DFT results

a-In-Ga-O (cation ratio In:Ga = 1:1), In atom (neighbours O at 2.10, 2.21, 2.22 and 2.28 Å; H at 1.77 Å; nearest metal Ga at 3.29 Å; 1.77 Å from the defect) at interstitial H (charge -1; as H on metal; nearest metals In at 1.8 Å, Ga at 2.7 Å, In at 2.8 Å, Ga at 2.9 Å and Ga at 3.1 Å) by HSE06 ΔSCF on r²SCAN geometries (remark: not checked against measurements; a learned potential made the glass; usually not the lowest form at this charge; without the cell's charged background, about 0.2 eV higher per unit of positive charge) → In 3d core-level binding energy shift relative to the In average in the defect-free film -0.31 eV
non-crystalline InGaZnO4, O atom (bonded to 1 In, 1 Ga and 1 Zn; 3.26 Å from the defect) at an O vacancy (charge 0; the missing O was bonded to 3 In and 1 Ga; nearest metals In at 1.7 Å, In at 2.2 Å, Ga at 2.2 Å, In at 2.3 Å and Ga at 3.5 Å) by r2SCAN meta-GGA (remark: such values missed their lab check; a learned potential made the glass; it may ionize in a larger cell) → ¹⁷O quadrupole coupling constant (C_Q) 5.00 MHz, quadrupole asymmetry parameter η 0.82
aluminum nitride, vacancy-H pair (Va_Al–H_i), charge 0, Cs symmetry, local vibrational mode: the 3rd highest of 3, a bend or wag of H across its bond to N by r2SCAN meta-GGA (remark: the ground state's spin is unsure) → ν_harm 962 cm^-1, mode wavenumber in the harmonic approximation (one N 1.03 Å from the defect's H labelled as ¹⁵N rather than ¹⁴N) 958 cm^-1
a-In-Ga-O (cation ratio In:Ga = 3:1), O atom (bonded to 1 In and 2 Ga; 3.15 Å from the defect) at an O vacancy (charge 0; the missing O was bonded to 4 In; nearest metals In at 1.8 Å, In at 2.2 Å, In at 2.3 Å, In at 2.4 Å and Ga at 3.6 Å) by r2SCAN meta-GGA (remark: not checked against measurements; a learned potential made the glass; with the core hole its sign may differ) → ΔEB(O 1s, initial state) with respect to the pristine-film O average 0.43 eV, initial-state O 1s core-level shift (CLS) from the same atom's binding energy in the pristine structure 0.36 eV
amorphous SiO2 with 4.1 OH per nm², etch step (*O)3Si(OH) + HCl(g) → (*O)2SiCl(OH) + *OH (HCl breaking the Si-O back bond), at a site where one Si atom starts bonded to O at 1.60, O at 1.63, O at 1.64, O at 1.64 Å, 1.45 nm² cell by r²SCAN+rVV10 (remark: one patch of a glass that a learned potential made; one site of one small amorphous model; the surface is metastable, as it has a lower form) → d_Si-Cl (new bond, product) 2.05 Å, d_O-H (new bond, product) 0.96 Å
the gas-phase silylation MoCp(CO)2(NO) + SiH4 → Mo(SiH3)(CO)2(NO) + CpH by PW6B95-D3(BJ)//ωB97X-D3(BJ) (remark: not checked against measurements; the saddle lies below the separated products) → activation enthalpy at 298 K relative to the separated reactants on the singlet surface 226.5 kJ mol⁻¹
substrate-free HfO2 film 10 cation layers thick, cut parallel to the (-101) plane of the monoclinic P21/c crystal, pristine surface by one-shot HSE06 on r²SCAN+rVV10 orbitals and geometries (remark: not checked against measurements; the k-mesh can miss a band edge) → electron affinity measured from the bulk EC to the mean of the two surface vacuum levels 1.98 eV
bare (110) face of molybdenum, reaction [CH3O3S]* + Mo(CO)6 → [CH3O3S]Mo(CO)5* + CO at a full inhibitor layer of methanesulfonic acid (bound by MeSO3H → CH3SO3* + ½ H2; 5.9 per nm²), in-plane cell area 1.54 nm², pressure of the gas 10 Pa by transition-state theory on optB88-vdW//r²SCAN+rVV10 (remark: not checked against measurements; with estimated vibrations) → activation energy for reaction out of the adsorbed state from the Arrhenius equation at 250 °C 1.22 eV, lg(k/s⁻¹) for the reaction starting from the adsorbed state, 250 °C -2.8, log10 of the reverse rate constant in s⁻¹ at 250 °C 5.2, base-10 logarithm of the reactive sticking coefficient, 250 °C -14.7
first intermediate in the aqueous cleavage of the Al-O bond of [Al(OH)3-OSi(OH)3]⁻ (a cluster model of a silicate of Al) by H2O2 (keeping its O-O bond), 3 further explicit waters, etchant at 1 mol/L, a path on which the metal first binds the new group; at this point: with the bond whole and a new group other than water on the metal by ωB97M-V/SMD//B3LYP-D4 → Al-O Wiberg bond order (bond to the leaving group) 0.57, central Al atomic charge (IAO) 1.51 e, charge of the departing O atom in the intrinsic atomic orbital basis -1.07 e
third transition state in the aqueous cleavage of the Si-Ge bond of SiH2(OH)-Ge(GeH3)3 (a cluster model of SiGe) by F⁻, 3 further explicit waters, etchant at 1 mol/L, associative path; at this point: H transfer by ωB97M-V/SMD//B3LYP-D4 → central Si atomic charge (IAO) 1.42 e, charge of the departing Ge atom in the intrinsic atomic orbital basis -0.27 e
fluorinated wurtzite ZnO(0001), with 5.6 bridging F per nm², etch step *ZnF + HCl(g) → *ZnF-Cl + H (on 1 F) (HCl splitting its H-Cl bond), initial-state bond distances from one O at the site to Zn: 1.94, 2.01, 2.04 and 2.05 Å, surface cell of 1.08 nm² by rev-vdW-DF2//r²SCAN+rVV10 (remark: not checked against measurements; the polar slab has an unscreened field) → E_rxn (product minus isolated reactants) -1.03 eV
cubic rocksalt (B1) ZnO with 50% cadmium substitution on the cation sublattice, zero stress, one Zn24Cd24O48 special quasirandom structure (SQS) by r2SCAN meta-GGA (remark: the same calculation in r2SCAN+rVV10 missed its lab check; an electronic state is unsure) → E − Ewz 85.3 meV per formula unit
amorphous oxide with a metal composition of In:Ga:Zn = 4:1:1, In atom (bonded to 5 O; 3.68 Å from the defect) at interstitial H (charge -1; as H on metal; nearest metals Zn at 1.7 Å, In at 2.1 Å, Ga at 2.2 Å, In at 3.2 Å and In at 3.7 Å) by r2SCAN meta-GGA (remark: not checked against measurements; a learned potential made the glass; usually not the lowest form at this charge; includes a lasting rearrangement of the glass; without the cell's charged background, about 0.2 eV higher per unit of positive charge; with the core hole its sign may differ) → ΔEB(In 1s, initial state) with respect to the pristine-film In average 0.43 eV, initial-state In 1s core-level shift (CLS) from the same atom's binding energy in the pristine structure 0.23 eV
a-In-Zn-O (cation ratio In:Zn = 1:1), O atom (bonded to 3 In and 1 Zn at 2.00 to 2.25 Å), undefected host, quenched structure no. 2 by HSE06 on r²SCAN geometries (remark: such values missed their lab check; a learned potential made the glass) → ¹⁷O quadrupole coupling constant (C_Q) 2.52 MHz
wurtzite AlN with Ca on 16.7% of the cation sites and Si on 16.7% of the cation sites, (0001) film at +2% biaxial strain, one quasi-random Al32Ca8Si8N48 cell by DFT-LDA (remark: the same calculation in r2SCAN+rVV10 missed its lab check) → kt^2 10.6 %
bare Ir(111), reaction H2 → H* + H*, 1.02 nm² cell by RPBE//r²SCAN+rVV10 (remark: not checked against measurements) → energy of the adsorbed products relative to the separated reactants -0.47 eV
bare α-Al2O3 surface with (0001) orientation, reaction H2S → SH* + H* (dissociative adsorption), 1.37 nm² surface cell by rev-vdW-DF2//r²SCAN+rVV10 (remark: not checked against measurements) → reactant adsorption energy (negative if bound) -0.92 eV, energy change on going from the separated reactants to the product -1.29 eV, reaction energy at the most stable site found, from separated reactants to product -1.48 eV
Ru(0001), with a quarter layer of O in hcp hollows (2×2), surface Ru atom (bonded to 9 Ru, and to C of the adsorbate; 1.1 Å below the adsorbate-free surface's top heavy atom) beside reacted COS (split into CO (on Ru) and S (on Ru)), coverage 0.99 per nm² by r²SCAN ΔSCF on r²SCAN+rVV10 geometries (remark: its lab check passed, but had no case like this; other products may be lower) → binding energy Eb of the ruthenium 3d5/2 level with respect to the Fermi energy after calibration to one experimental line 279.74 eV, Ru 3d5/2 binding energy shift relative to the substrate peak -0.26 eV, Ru 3d5/2 CLS in the initial-state approximation, relative to the substrate peak -0.41 eV, final-state (screening) contribution to the Ru 3d5/2 binding energy shift from the substrate line 0.15 eV
dissociation of adsorbed CHNH2 into adsorbed NH2 and CH on Si-terminated C49 TiSi2(021) (lattice parameters a < c < b) by r²SCAN+rVV10//rev-vdW-DF2 (remark: the same calculation in rev-vdW-DF2 missed its lab check) → forward activation barrier from the adsorbed reactant 1.17 eV
N on Se's site in free-standing monolayer 1T-PtSe2 by rev-vdW-DF2 (remark: a lower bound, as the guest's own compounds aren't counted; not checked against measurements) → E_f (q = 0, Pt-rich, μ_N from N2 gas) 2.66 eV, E_f (q = 0, Se-rich, μ_N from N2 gas) 3.10 eV
W(CH3)6* on Si-terminated t-WSi2(112) by rev-vdW-DF2 (remark: this method missed its lab check on binding energies) → G_ads (harmonic), 10 Pa, 200 °C 0.67 eV, G_ads (harmonic), 10 Pa, 300 °C 0.92 eV, G_ads (harmonic), 10 Pa, 400 °C 1.17 eV
gas-phase reaction ScH3 + NH3 → ScH2(NH2) + H2 by PBE0-D3(BJ) (remark: not checked against measurements) → ΔH(298 K) of reaction -117.7 kJ mol⁻¹, ΔS_rxn at 298 K and 1 bar -17 J/(mol K)
H interstitial in amorphous In-Ga-O (In:Ga = 1:2), mean of the samples by HISS + transition-state theory with r²SCAN prefactors (remark: a learned potential made the glass; the activation energy is too high, to judge by measurements) → trap-limited defect diffusivity at 100 °C as log10(D in cm²/s), EF at the CBM, trapping in charge state -1 -21.3, trap-limited defect diffusivity at 200 °C as log10(D in cm²/s), EF at the CBM, trapping in charge state -1 -17.0, trap-limited defect diffusivity at 300 °C as log10(D in cm²/s), EF at the CBM, trapping in charge state -1 -14.2, trap-limited defect diffusivity at 400 °C as log10(D in cm²/s), EF at the CBM, trapping in charge state -1 -12.3
(2×1)-reconstructed Si(100) surface with each dimer atom capped by a single F, etch step (*Si)2(*SiF)SiF + HF(g) → (*Si)2SiF2 + *SiHF (HF breaking the Si-Si dimer bond; biaxially strained by +2%), 1.23 nm² surface cell by HSE06-D3(BJ)//r²SCAN+rVV10 with a ωB97M-V cluster correction (remark: not checked against measurements) → E_ads of the reactant (negative if bound) -0.26 eV, E_rxn (product minus isolated reactants) -1.74 eV
Ga–SiH3O bond cleavage in gas-phase Ga(OSiH3) by CCSD(T)//ωB97X-D3(BJ) (remark: not checked against measurements) → energy required to break the bond at T = 0 K 5.12 eV
Al(CH3) overlayer on the Al-terminated (110) face of γ-TiAl, surface cell area 1.37 nm² by r²SCAN+rVV10//rev-vdW-DF2 (remark: not checked against measurements; the slab's lower magnetic state isn't used) → integral formation energy per adsorbate at 0.7 nm⁻², Al(s)/CH4(g)/H2(g) references -0.33 eV, integral formation energy per adsorbate at 4.4 nm⁻², Al(s)/CH4(g)/H2(g) references -0.28 eV, integral formation energy per adsorbate at 5.8 nm⁻², Al(s)/CH4(g)/H2(g) references -0.10 eV, integral formation energy per adsorbate at 7.3 nm⁻², Al(s)/CH4(g)/H2(g) references -0.01 eV, integral formation energy per adsorbate at 8.8 nm⁻², Al(s)/CH4(g)/H2(g) references 0.10 eV, integral formation energy per adsorbate at 9.5 nm⁻², Al(s)/CH4(g)/H2(g) references 0.21 eV
AlZr2 [I4/mcm], (101) surface orientation, in-plane transport direction orthogonal to [11-1], no grain boundaries, purely diffuse surface scattering by r²SCAN + a Boltzmann size-effect model (remark: not checked against measurements; its bulk resistivity comes from a calculation that missed its lab check) → 295 K resistivity of a 5 nm-thick film 65.4 μΩ-cm, 295 K resistivity of a 10 nm-thick film 56.8 μΩ-cm, 295 K resistivity of a 20 nm-thick film 52.8 μΩ-cm
polar Pca2₁ phase of HfO2 with 12.5 cat.% B and compensating vacancies on 3.12% of O sites, zero stress, one Hf28B4O62 special quasirandom structure (SQS) by r²SCAN+rVV10 (remark: not checked against measurements) → lattice parameter a 5.213 Å, unit-cell parameter b 5.075 Å, lattice constant c 4.991 Å
wet-etch step in which aqueous NH2O⁻ cleaves the Ge-H bond of the Ge cluster model GeH(GeH3)2-H, 3 more waters included explicitly, 1 mol dm⁻³ etchant, proceeds directly with no adduct by r²SCAN-D4/SMD//B3LYP-D4 (remark: this method missed its lab check; ωB97M-V's barriers for Ge and SiGe are far above those from measured etch rates) → largest free energy barrier at 25 °C measured from the reactants or any preceding minimum 115.1 kJ mol⁻¹, log10(k_Eyring/s⁻¹) per bond at 25 °C with 1 mol/L etchant -7.4
reaction Al(Me-amd)* → Al* + Me-amd* on Al/Sc-terminated Al3Sc(111), Me-amd: N,N'-dimethylacetamidinate by harmonic transition-state theory on RPBE//rev-vdW-DF2 → log10 k_fwd (s⁻¹) at 200 °C 4.2, log10 k_fwd (s⁻¹) at 300 °C 5.6, log10 k_fwd (s⁻¹) at 400 °C 6.7, log10 kb (s⁻¹ per site, unit coverages) at 300 °C 11.1
HfO2:Lu,Nb (3.12 and 3.12 cat%, respectively) in the monoclinic P21/c phase, zero stress, one Hf30LuNbO64 special quasirandom structure (SQS) by DFT-LDA → ⟨ε^S⟩, static relative permittivity 17.8, lowest principal low-frequency permittivity at constant strain, electronic plus ionic 14.4, intermediate principal static dielectric constant at constant strain 18.5, largest principal static dielectric constant at fixed strain 20.5
copper [Fm-3m], (111) cleavage with O occupying interstitial sites on the fracture plane, Γ_O = 4.52 nm⁻² (1 per 4 primitive 2D cells), cell charge q = 0, cleaved between atomic planes spaced by 2.06 Å by PBEsol on rescaled r²SCAN geometries (remark: not checked against measurements) → change in unrelaxed cleavage energy per O atom with respect to the pristine crystal -1.52 eV, ideal cleavage strength (rigid separation, estimated at the opening where the r2SCAN stress peaks) 16.8 GPa, relative shift of the maximum traction from the pure-crystal value, estimated at the opening of maximum traction in r2SCAN -29.3 %